Cd₂AsI (space group I4̄2d, tetragonal), under 3 GPa | SevenNet-0 (machine-learned potential) | lowest optical phonon at the zone centre (negative if imaginary) 20.40 cm⁻¹
KGaGeS₄ (space group I4̄, tetragonal) | PET-OMAD-S+D3(BJ) (machine-learned potential) | energy of formation -0.84 eV per atom
Na₂Ag₂Cl₃Br (space group P4/mmm, tetragonal) | vdW-DF-cx | volume 22.1 Å³ per atom
Ti₃Co₂Ga (space group P4/mmm, tetragonal) | HSE06 | density of states within about 0.2 eV of the Fermi level 0.503 states/eV per atom
Nb₆CN₂ (space group P312, trigonal) | HSE06 | elastic constant C33 494.6 GPa | elastic constant C44 153.1 GPa | Poisson's ratio (Hill average) 0.273 | longitudinal speed of sound in a polycrystal 7.644 km/s | transverse speed of sound in a polycrystal 4.274 km/s | elastic Debye temperature 596.6 K
Mg₂Sb₃As (space group C2, monoclinic) | HSE06 | volume 29.1 Å³ per atom
KNa3TiS4 (space group P-43m) | HSE06 | density 1.623 g/cm³ | mean distance to the nearest neighbour 2.556 Å | lattice constant a 6.625 Å | mean distance from the Na site to its 4 nearest neighbours 2.728 Å
KBaSb (space group P4/nmm, tetragonal) | r2SCAN | volume 49.6 Å³ per atom
L21 FeCo₂Ga, (001) in-plane biaxial strain of +2.4%, no out-of-plane cell relaxation | rSCAN | density of states within about 0.2 eV of the Fermi level 0.520 states/eV per atom | mean Fermi velocity 4.080 10⁵ m/s | spin polarisation near the Fermi level -29.43 % | largest spin moment on one atom 2.959 μB
CsNaPH (space group P3m1, trigonal) | MACE-MPA-0 (machine-learned potential) (remark: without LO-TO splitting) | top optical phonon 2025 cm⁻¹
MoNiSi₂ (space group P4/nmm, tetragonal) | PET-OMAD-S (machine-learned potential) | shear modulus (Hill average) 102.1 GPa | Young's modulus (Hill average) 261.2 GPa | elastic constant C11 289.4 GPa | elastic constant C12 186.6 GPa | elastic constant C13 132.2 GPa | elastic constant C33 299.3 GPa
HfLiZn (space group P6̄m2, hexagonal), in the unit cell of HfCuZn | HSE06 | theoretical band gap 0.00 eV
HfSnS4 (space group C2/m) | rev-vdW-DF2 | energy of formation -1.07 eV per atom
SrMg₂P₂ (space group P3̄m1, trigonal) | N12-SX | theoretical band gap 2.09 eV
BaIn₂H₂ (space group P3̄m1, trigonal) | PBEsol | energy of formation -0.41 eV per atom
La₆As₂SbBi₃ (space group C2/m, monoclinic) | r²SCAN+SOC (remark: doubtful: it includes the strain energy of another functional's geometry) | energy of formation -1.50 eV per atom